When TlNiCoCl₆ (No. 149) is calculated with r2SCAN+U+rVV10, the magnitude of the Ni spin magnetic moment with spin-orbit coupling is 1.67 μB and the total spin mag. moment incl. SO coupling is 2.00 μB per formula unit.
We ran r2SCAN+U on La₃WO₇ (No. 11) and found that its average net Bader charge per La atom is 2.16 e, its average net Bader charge per W atom is 2.86 e and its average net Bader charge per O atom is -1.33 e.
When C₂₄H₂₈Ni₂ (No. 2) is calculated with r2SCAN+rVV10 shifted to the HSE06 gap, the refractive index n (λ → ∞) is 1.94, the high-frequency dielectric constant is 3.76, the index of refraction n for 589 nm light is 2.15, the birefringence Δn at long wavelengths is 0.469, the birefringence Δn at 589 nm is 0.864 and the direct absorption onset at α = 1 μm⁻¹ is 2.33 eV.
When Mg₂VSbO₆ (No. 146) is calculated with r²SCAN, the TCW is -21 K.
When AgSn₂Sb₂ (No. 12) is calculated with r2SCAN+rVV10, the DOS at EF is 0.33 per eV per atom.
We ran r²SCAN on SrBi₂O₄ (No. 80) and found that its number of electrons in occupied 6s states per Bi atom is 1.6, its Bi 6s-band center vs. VBM (occupied states) is -8.37 eV, its number of electrons in occupied 6p states per Bi atom is 1.5, its Bi 6p-band center vs. VBM (occupied states) is -3.43 eV, its number of electrons in occupied 2p states per O atom is 5.1 and its O 2p-band center vs. VBM (occupied states) is -2.28 eV.
We ran r²SCAN on SrIr2GeAs (I4mm) and found that its average interband dielectric loss factor ε″ over the 800–2500 nm band is 18.
When Sc₃CuGa₂ (No. 164) is calculated with r²SCAN, the interband contribution to ε2 at 3 eV is 14 and the interband contribution to ε2 at 5 eV is 9.2.
When Pt₃Sn₂Ge₂ (No. 12) is calculated with r²SCAN, the formation energy per atom is -0.43 eV/atom.
We ran r²SCAN on Ag₆InAl₂ (No. 15) and found that its product of resistivity and electron mean free path along the least favourable axis is 15.0 ×10⁻¹⁶ Ω m².
We ran r²SCAN on RuO(SO₄) (No. 15) and found that its shear modulus is 64.3 GPa, its elastic modulus is 155 GPa, its Poisson's ratio (μ) is 0.21, its theoretical density is 4.40 g/cc, its bulk modulus B is 64.5 GPa and its universal anisotropy factor AU is 3.8.
We ran r²SCAN on Ba8InGa2 (C2/m) and found that its product of resistivity and electron mean free path along the least favourable axis is 115 ×10⁻¹⁶ Ω m² and its current spin polarization is 94 %.
We ran r²SCAN on Sr₂Pd₃GaGe₄ (No. 115) and found that its Ga quadrupolar coupling magnitude is 16.9 MHz and its position of the highest-frequency peak in the gallium NQR spectrum is 8.45 MHz.
We ran r²SCAN on SrHf₃As₄ (No. 194) and found that its PDOS(EF) of strontium 4d orbitals per eV per atom of Sr is 0.16, its PDOS(EF) of hafnium 5d orbitals per eV per atom of Hf is 0.52, its PDOS(EF) of arsenic 4s orbitals per eV per atom of As is 0.006 and its PDOS(EF) of arsenic 4p orbitals per eV per atom of As is 0.10.
We ran r²SCAN on Mg₃HfFe₈ (No. 160) and found that its average net Bader charge per Mg atom is 1.56 e, its average net Bader charge per Hf atom is 1.26 e and its average net Bader charge per Fe atom is -0.74 e.
We ran r²SCAN on InGaSn₃ (No. 11) and found that its DOS at EF is 0.44 per eV per atom.
We ran r²SCAN on YMg₁₁Cu (No. 12) and found that its single-crystal elastic constant C44 is 42.4 GPa, its single-crystal elastic constant C55 is 31.8 GPa, its single-crystal elastic constant C66 is 28.4 GPa, its single-crystal elastic constant C15 is 1.2 GPa, its single-crystal elastic constant C25 is -4.4 GPa and its single-crystal elastic constant C35 is 1.4 GPa.
We ran r²SCAN on LaSiP₃ (No. 33) and found that its electron effective mass for density of states calculations is 1.3 m₀, its conduction band effective density of states Nc at 300 K is 3.8e+19 per cm³, its energy of the next conduction band above the lowest one is 0.00 eV, its effective mass (holes) is 2.5 m₀, its hole density-of-states effective mass is 4.2 m₀ and its 300 K effective density of valence-band states NV is 2.1e+20 per cm³.
We ran r²SCAN on CrMnFe₂ (No. 99) and found that its product of resistivity and electron mean free path along the least favourable axis is 15.6 ×10⁻¹⁶ Ω m² and its current spin polarization is 65 %.
We ran r²SCAN on YAg2Al2 (P4/nmm) and found that its DOS at EF is 0.46 per eV per atom.
We ran r2SCAN+U on Mg₆CoVO₈ (No. 123) and found that its V quadrupolar coupling magnitude is 0.851 MHz and its position of the highest-frequency peak in the vanadium NQR spectrum is 0.177 MHz.
When Y₂MgGeO₆ (No. 148) is calculated with r²SCAN, the principal component of the electric field gradient at the yttrium site is 11.8 ×10²¹ V/m², the Y-site field-gradient asymmetry parameter is 0.00, the principal component of the electric field gradient at the magnesium site is 0.70 ×10²¹ V/m², the Mg-site field-gradient asymmetry parameter is 0.00, the Mg quadrupolar coupling magnitude is 3.36 MHz and the position of the highest-frequency peak in the magnesium NQR spectrum is 1.01 MHz.
We ran r2SCAN+rVV10 on LaMnInSe₃ (No. 63) and found that its volume per atom is 28.9 Å³ per atom.
We ran r²SCAN on neptunium-237 Mössbauer spectra of Sr₂NpO₅(OH) (No. 1) and found that its Np isomer shift δ (vs. NpAl₂) is -78 mm/s, its signed quadrupole coupling constant (QCC) of Np is 114.41 mm/s, its principal component of the electric field gradient at the neptunium site is 58.5 ×10²¹ V/m² and its Np-site field-gradient asymmetry parameter is 0.92.
When Mn₃F₈·12H₂O (No. 2) is calculated with r2SCAN+U+rVV10, the ΔE to next VB (same spin) is 0.25 eV and the E_VBM − E_VBM(opposite spin) is 2.09 eV.
We ran r²SCAN on Ba₆Au₃Ge (No. 11) and found that its DOS(EF) (with SOC) is 0.69 per eV per atom.
When NaEu(CO₃)₂ (No. 26) is calculated with r²SCAN, the local magnetic moment on Eu is 6.11 μB.
We ran r²SCAN on MgIr2In (Fm-3m) and found that its calculated energy gap is 0.00 eV.
When RaPdF6 (R-3m) is calculated with r²SCAN, the hull distance is 0.0 meV/atom, the cohesive energy is 3.95 eV/atom, the theoretical density is 6.06 g/cc and the energy of formation including the spin-orbit interaction is -2.596 eV/atom.
We ran r2SCAN+U on Li₂MgVF₆ (No. 146) and found that its volume per atom is 10.4 Å³ per atom.
We ran r2SCAN+rVV10 shifted to the HSE06 gap on HgGaAlSe₄ (No. 82) and found that its calculated absorption onset energy minus bandgap is 0.04 eV, its direct absorption onset at α = 10 μm⁻¹ is 3.00 eV, its α_direct at λ = 589 nm is 0.96 per μm and its theoretical maximum power conversion efficiency of a 0.5 μm thick solar cell from direct absorption is 19.5 %.
When BaWO2F4 (P2/c) is calculated with r²SCAN, the hull distance is 0.0 meV/atom, the cohesive energy is 5.66 eV/atom, the theoretical density is 5.70 g/cc and the energy of formation including the spin-orbit interaction is -3.249 eV/atom.